{"formula": "SiFI₃ on Si-terminated RhSi(011) in the MnP structure, indexed with b < a < c", "xc": "rev-vdW-DF2", "remark": "this method missed its lab check on binding energies; some starts fell apart, so it may be short-lived", "ΔG of adsorption at 200 °C and a pressure of 10 Pa, harmonic adsorbate model [eV]": 0.45, "ΔG of adsorption at 300 °C and a pressure of 10 Pa, harmonic adsorbate model [eV]": 0.72, "ΔG of adsorption at 400 °C and a pressure of 10 Pa, harmonic adsorbate model [eV]": 0.98}
{"formula": "BCC W(110)/FCC Cu(111) contact with 7 × 10¹⁴ atoms/cm² of interfacial carbon", "case": "stacking from bottom to top, 14:18 coincidence cell, strain ≤ 1.3%, close-packed rows rotated by 6° from one crystal to the next", "xc": "r2SCAN", "remark": "an idealized interface; a lower structure may exist", "net Bader charge of the C normalized to interface area [e/nm²]": -9.9}
{"formula": "Ag", "sg": "Fm3̄m", "case": "Ca on Ag's site at the top of the slip by 1/6[11-2] on (111)", "xc": "r2SCAN", "remark": "not checked against measurements", "E_seg at the site nearest the fault plane, negative for binding [eV]": -0.087, "change in fault energy per 1% of sites, estimated for a dilute random solid solution [mJ/m²]": -3.1}
{"formula": "adsorbed Bi atom (Bi_ad) on free-standing monolayer 1T-SnSe₂", "xc": "r²SCAN+rVV10", "remark": "a further charge may be stable", "q at EF = E_VBM + Eg/2 [e]": 1}
{"formula": "bare tungsten(110) versus amorphous SiO₂, OH coverage 4.1 nm⁻²", "case": "initial uptake of HfCl4 after the inhibitor bis(dimethylamino)dimethylsilane (100 Pa; a full layer wherever it stays), precursor partial pressure 10 Pa", "xc": "transition-state theory on rev-vdW-DF2//r²SCAN+rVV10 (no better than guessing on published processes)", "remark": "this method missed its lab check on sticking probabilities; first steps on ideal surfaces, not a film's selectivity; one patch of a glass that a learned potential made; the limits are for a further step that takes 1 s or no time; the slab has a lower form; this approach missed its lab check on selectivity; uptake on SiO2 is rough; uptake on W(110) is rough", "lower limit of log10 of the uptake-rate ratio W(110)/SiO₂ at 150 °C": -6.5, "lower limit of log10 of the uptake-rate ratio W(110)/SiO₂ at 250 °C": -7.7, "maximum log10 ratio of uptake rates, W(110) over SiO₂, at 150 °C (upper bound)": -3.2, "maximum log10 ratio of uptake rates, W(110) over SiO₂, at 250 °C (upper bound)": -2.5}
{"formula": "non-crystalline Si₃N₄ functionalized with NH₂ at 4.3 groups/nm² and NH at 4.3 groups/nm²", "case": "Si atom (bonded to 4 Cl, and to N of the surface) of intact adsorbed SiCl4, adsorption density 0.86 nm⁻²", "xc": "HSE06 ΔSCF on r²SCAN+rVV10 geometries", "remark": "its lab check passed, but had no case like this; one small patch, and a learned potential made the glass; the surface is metastable, as it has a lower form; a bond of the surface opens", "Si 2p3/2 BE (vs. E_vac of the adsorbate-free surface, one-point calibration to experiment) [eV]": 106.87, "ΔEB(Si 2p3/2) relative to the substrate line [eV]": 1.60}
{"formula": "amorphous In-Ga oxide (In:Ga = 3:1)", "case": "Ga atom (neighbours O at 1.86, 1.91 and 1.97 Å; H at 1.54 Å; nearest metal In at 3.15 Å; 1.54 Å from the defect) at interstitial H (charge -1; as H on metal; nearest metals Ga at 1.5 Å, Ga at 3.0 Å, In at 3.0 Å, Ga at 3.1 Å and Ga at 3.2 Å)", "xc": "LAK ΔSCF on r²SCAN geometries", "remark": "not checked against measurements; a learned potential made the glass; usually not the lowest form at this charge; without the cell's charged background, about 0.2 eV higher per unit of positive charge", "Ga 2p XPS binding energy shift vs. the mean over Ga atoms in the defect-free film [eV]": -0.19}
{"formula": "amorphous InGaZnO4", "case": "O atom (bonded to 2 In and 1 Zn; 3.60 Å from the defect) at an O vacancy (charge +2; the missing O was bonded to 3 In and 1 Ga; nearest metals Ga at 2.2 Å, In at 2.2 Å, In at 2.3 Å, In at 2.6 Å and Ga at 3.4 Å)", "xc": "HSE06 on r²SCAN geometries", "remark": "such values missed their lab check; a learned potential made the glass", "nuclear quadrupole coupling constant C_Q of ¹⁷O [MHz]": 4.00}
{"formula": "Ir", "sg": "Fm3̄m", "case": "O hopping between interstitial positions, O₂ pressure of 1 bar, dilute limit assumed, compound phases excluded", "xc": "r²SCAN + harmonic transition-state theory", "remark": "this method missed its lab check on diffusivities", "log10 P (permeability in atoms/m/s, T = 100 °C)": -46.8, "log10 P (permeability in atoms/m/s, T = 400 °C)": -18.0, "log10 P (permeability in atoms/m/s, T = 800 °C)": -4.5}
{"formula": "sinoite (Si₂N₂O)", "case": "O-site vacancy, ground-state structure at each charge state q", "xc": "r2SCAN", "remark": "not checked against measurements", "algebraically smallest eigenvalue of Pij, the elastic dipole tensor, in the 0 charge state (positive if the crystal expands) [eV]": -17.6, "second-largest principal component of the elastic dipole tensor for charge state 0 (positive if the defect expands the lattice) [eV]": -5.1, "largest principal value of the elastic dipole tensor in charge state 0 (positive for lattice expansion) [eV]": -2.9}
{"formula": "one Xe atom on substrate-free graphene with a hexagonal six-vacancy cluster and O_C substitutions at its 6 rim sites", "xc": "transition-state theory on rev-vdW-DF2 on r²SCAN+rVV10 geometries", "remark": "not checked against measurements; rough, by a factor of ten or more; no tunnelling", "base-10 logarithm of the membrane-crossing rate per opening in s⁻¹ from the gas phase at 1 bar and 25 °C": -19.8, "base-10 logarithm of the membrane-crossing rate per opening in s⁻¹ from the gas phase at 1 bar and 400 °C": -5.6}
{"formula": "α-quartz SiO2", "sg": "P3221", "case": "interstitial Cu, net spin 1 μB at charge 0 and 0 μB at charge -1, in a metastable form at charge 0", "xc": "r2SCAN", "remark": "one charge is never the lowest (negative U); such values missed their lab check", "luminescence band width at 0 K for capture of an electron by the defect with charge 0 [eV]": 0.56, "emission FWHM at 0 K for hole capture in charge state -1 [eV]": 0.53}